First-principles data

Within r²SCAN+rVV10, vanadium on the Re site in cubic ReO3 (1/8 substitution) is found to have a density of states within about 0.4 eV of the Fermi energy of 0.224 states/eV per atom. The (110) surface plane of tetragonal Hf1 Mg1 N2 (space group I-42d, No. 122) (8.6-Å-thick slab) was studied in HSE06@PBE, where its EA equals 2.34 eV. Within DFT (PBEsol), the (11-20) surface of HfZrN2 (space group P-6m2) (9.5 Å film) is found to have a density of states within about 0.2 eV of the Fermi energy of 0.511 states/eV per atom. monoclinic Hf1 S3 Se1 Sn1 (space group Cm, No. 8) was studied in PBE+D3(BJ), where its computed band gap equals 0.00 eV. trigonal Ni1 O6 P2 (space group P-31m, No. 162) was studied in LDA+U (remark: not the ground state), where its max. atomic spin moment ms equals 1.746 μ_B. rhombohedral Ga1 In1 Se2 (space group R3m, No. 160) was studied in r²SCAN+D4, where its hole eff. mass (directional harmonic avg.) equals 0.209 mₑ. Within HSE06 hybrid DFT, the (0001) surface of 4H-Ge (space group P63/mmc) (6.6 Å film, hydrogen-capped) is found to have an ionization potential (IP) of 4.96 eV. Within RPBE, the (100) surface plane of tetragonal Mn2 Sb1 (space group P4/nmm, No. 129) (7.7-Å-thick slab) (remark: not the ground state) is found to have a work function of 3.93 eV. The point defect C(Si)^× (site 3 of 3) in trigonal C5 Si3 V2 (space group P3m1, No. 156) (40-atom simulation cell) was studied in r2SCAN meta-GGA, where its density of states within about 0.4 eV of the Fermi energy equals 0.341 states/eV per atom, its near-EF spin polarization equals 18.21 % and its max. atomic spin moment ms equals 0.291 μ_B. Within r2SCAN meta-GGA, the point defect P(C) (next to 1 Hf and 3 Si) in trigonal C2 Hf1 Si1 (space group P3m1, No. 156) (5.56% P doping) is found to have a length of lattice vector a of 3.387 Å, a c-axis length of 5.426 Å, a doped-site bond distance d_avg, averaged over the 4 nearest neighbours of 2.416 Å and a relative change in volume per atom of 2.931 %. Within MACE-MPA-0 (machine-learned potential), Pb4SnTe5 (space group C2/m) is found to have a volume per atom of 34.9 Å^3/atom. The point defect La(Y) (site 1 of 2) in rhombohedral Ni2 Si1 Te1 Y2 (space group R3m, No. 160) (1/8 substitution) was studied in rev-vdW-DF2, where its substitution energy equals 0.50 eV. The (10-10) surface of Co2NiSi6 (space group P-3m1) (9.8 Å film) was studied in DFT (PBE), where its work function equals 4.93 eV. Within PBE+D3(BJ), monoclinic Cl8 Ta1 Y1 (space group P2, No. 3) is found to have a mean nearest-neighbour distance of Cl of 2.397 Å. The point defect V(Si)^× (site 3 of 9) in triclinic Ge1 Si9 (space group P1, No. 1) (germanium-rich, 30 atoms/cell) was studied in PET-MAD-S 1.6 (machine-learned potential), where its defect formation energy equals 3.25 eV. Within r2SCAN meta-GGA, tetragonal Al2 Mn1 Ni3 (space group P4/mmm, No. 123) is found to have a length of lattice vector a of 2.885 Å and a c-axis length of 8.607 Å. The point defect V(Ru)^× in tetragonal La1 Ru2 Si2 (space group I4/mmm, No. 139) (25-atom cell, chemical potentials of the pure elements) was studied in DFT (PBE) (remark: doubtful: it includes the strain energy of another functional's geometry), where its defect formation energy equals 2.38 eV. Within PBE+U+D3(BJ)-ATM, tetragonal O8 Si1 Sn1 Ti2 (space group I-4m2, No. 119) is found to have an electron band mass of 1.26 mₑ. Within optB88-vdW, a film, in (100) orientation, of Nb1 W1 (ca. 10 Å thick, outermost niobium exchanged for tantalum) is found to have a density of states within about 0.2 eV of the Fermi energy of 1.179 states/eV per atom. Within DFT (PBEsol), the (010) surface plane of monoclinic Ir1 Pd2 Rh1 (space group C2/m, No. 12) (4.1-Å-thick slab) is found to have a work function of 4.84 eV. The (001) surface plane of rutile-type IrO2 (6.3-Å-thick slab) was studied in MACE-MPA-0 (machine-learned potential), where its γ_surf equals 2.04 J m-2. orthorhombic As3 Ga5 P2 (space group Imm2, No. 44) was studied in DFT (PBEsol), where its polycrystalline P-wave velocity equals 5.318 km s⁻¹, its transverse sound velocity vt of the polycrystalline aggregate equals 3.107 km s⁻¹ and its ΘD (elastic) equals 368.4 K. monoclinic Cd1 P1 Te3 (space group C2/m, No. 12) was studied in PBE+D3(BJ), where its formation energy per atom equals -0.03 eV per atom. Within HSE06@PBE, the (10-10) surface plane of hexagonal Cd1 Mg1 Se2 (space group P6_3mc, No. 186) (11.2-Å-thick slab) is found to have an ionization potential (IP) of 6.35 eV. The (100) surface of WCu (space group P4/nmm) (7.9 Å film) was studied in DFT (PBEsol), where its mean nearest-neighbour (NN) spacing equals 2.499 Å, its extent of the slab's atomic coordinates along the surface normal equals 6.131 Å and its closest atom–atom distance equals 2.461 Å. AgAuCd2Sb2 (space group R3m) was studied in DFT (PBE), where its volume per atom equals 24.8 Å^3/atom. The (010) surface plane of α-HGaO2 (4.5-Å-thick slab) was studied in DFT-LDA, where its EA equals 5.94 eV. tetragonal N5 Sc3 Y2 (space group I4/mmm, No. 139) was studied in DFT (PBEsol), where its c44 equals 141.3 GPa. The (010) surface of HfTa2C3 (space group Immm) (6.7 Å film) was studied in DFT (PBEsol), where its work function equals 3.42 eV. Within DFT (PBE), the (110) surface plane of fct FePt (11.4-Å-thick slab) (remark: doubtful) is found to have a near-EF spin polarization of -40.13 %. Within r2SCAN meta-GGA, the point defect Sc(Hf) (next to 1 S and 5 Se) in a sheet of Hf2 S2 Se4 Zr1 (1/6 substitution) is found to have a work function of 6.45 eV. The (11-20) surface plane of hexagonal C2 Mo1 Ta1 (space group P-6m2, No. 187) (8.9-Å-thick slab) was studied in DFT (PBEsol), where its mean nearest-neighbour (NN) spacing equals 2.110 Å, its extent of the slab's atomic coordinates along the surface normal equals 7.250 Å and its closest atom–atom distance equals 1.990 Å.